First-principles data

SrNb2O6 (space group P21/c), gap: HSE06, wavelength: 589, thickness: 500; r²SCAN; calculated Kane energy EP of the lowest direct interband transition 0.00 eV
Zr₄HfN₅ (space group R-3m); r²SCAN; bulk modulus B 258 GPa
ZnCoZr (space group Cmcm); r²SCAN (remark: the magnetic order is undecided); maximum local magnetic moment 0.47 μB; μ_0M_s 0.00 T; magnitude of the spin polarisation P at the Fermi energy 0.00 %; energy by which FM order is favored over the best competing order -1 meV per magnetic atom
SrCaSi3 (space group Cmcm), (010) surface; r²SCAN; surface formation energy 0.6 J/m^2
UMgPb₂O₆ (space group P2₁/c); r²SCAN; mass per unit volume 9.09 g/cm³; crystal binding energy relative to isolated atoms 5.40 eV per atom
Hg3InI4 (space group Cmcm); r2SCAN+rVV10; mass per unit volume 6.68 g/cm³; energy relative to the most stable decomposition products 31 meV atom⁻¹; crystal binding energy relative to isolated atoms 1.66 eV per atom; Fermi-level density of states 0.12 per eV per atom
InBa₄I₃ (210) surface (space group Pm-3m); r2SCAN+rVV10; surface formation energy 0.5 J/m^2
RhNiGe₂ (110) surface (space group Pmc2₁); RPA, on RPBE's structures; RPA adsorption energy of CO -0.92 eV